Computed values

P at the Σ11 (113)[11̄0] symmetric tilt grain boundary in fcc Cu, substitutional at Cu site, 1.18 solute atoms/nm²; r²SCAN + Landauer transport (remark: this method missed its lab check on pure metals' clean boundaries; may not be converged); impurity-induced excess boundary resistance (resistance × area) 0.118 fΩ m²; RA product 0.183 fΩ m²; average electron reflection coefficient 17.2 %; conductance per area from the Landauer formula 0.9397 ×10¹⁵ S/m²
Ti at the Σ3 (112)[11̄0] CTB in BCC Mo, substitutional at Mo site, 8.22 solute atoms/nm²; LAK + Landauer transport (remark: the same calculation in r2SCAN missed its lab check on pure metals' clean boundaries; the solute hardly binds there; the solute's site lies off the boundary plane; the solute changed the boundary's structure; may not be converged); impurity-induced excess boundary resistance (resistance × area) 0.233 fΩ m²; RA product 0.909 fΩ m²; average electron reflection coefficient 51.2 %; conductance per area from the Landauer formula 0.5627 ×10¹⁵ S/m²
interstitial O at the asymmetric 77° grain boundary (9 -5 -4 -3)/(-3 8 -5 -7) in hcp Ru, site ranked 2 of 116 from the most stable by a learned potential, 1.09 solute atoms per nm²; PBEsol + Landauer transport (remark: the same calculation in r2SCAN missed its lab check on pure metals' clean boundaries); impurity-induced excess boundary resistance (resistance × area) 0.049 fΩ m²; RA product 0.755 fΩ m²; mean reflection coefficient for electrons arriving from the (9 5̄ 4̄ 3̄) grain 52.7 %; mean reflection coefficient for electrons arriving from the (3̄ 8 5̄ 7̄) grain 56.2 %; conductance per area from the Landauer formula 0.7215 ×10¹⁵ S/m²